crystal & space group & system & method & remark & result \\
\hline
an interstitial O2 molecule in amorphous In-Ga-Zn oxide (In:Ga:Zn = 5:1:3) & - & Fermi level at the conduction band minimum, against O2 gas & HSE06 & a learned potential made the glass; not checked against measurements, and a related check on crystals missed; without dispersion & standard deviation of the energy of formation at charge 0 across sites neighbouring voids 0.53 eV; standard deviation of the energy of formation at charge -1 across sites neighbouring voids 0.29 eV; standard deviation of the energy of formation at charge -2 across sites neighbouring voids 0.25 eV \\
intermetallic Cu$_3$Sn & P6$_3$/mmc, #194 & relaxed using the r2SCAN functional & PBEsol & - & G/A (ballistic) across (0001) 0.722 ×10¹⁵ S/m²; G/A (ballistic) across (10$\bar{1}$0) 0.739 ×10¹⁵ S/m²; G/A (ballistic) across (11$\bar{2}$0) 0.758 ×10¹⁵ S/m²; G/A (ballistic) across (10$\bar{1}$1) 0.769 ×10¹⁵ S/m² \\
magnesium monoxide & Fm$\bar{3}$m, #225 & boron substitutional on magnesium next to a titanium substitutional on magnesium, charge +2, C1 but nearly Cs symmetry, local vibrational mode: the 2nd highest of 4 & r²SCAN & its lab check passed, but had no case like this & harmonic frequency 1146 1/cm; ω$_{harm}$ (defect B: ¹¹B → ¹⁰B) 1188 1/cm; harmonic frequency ω with an O atom 1.41 Å away from the defect's B labeled as ¹⁸O instead of ¹⁶O 1138 1/cm \\
otherwise H-covered 4H-SiC(0001) with bilayer steps & - & reaction CH3* + H* → CH4(g) (recombinative desorption) at two neighbouring atoms of a step's edge (C-CH3 and C-H), 2.62 nm² cell & RPBE//r2SCAN+rVV10 & not checked against measurements & reaction energy including product desorption 2.39 eV \\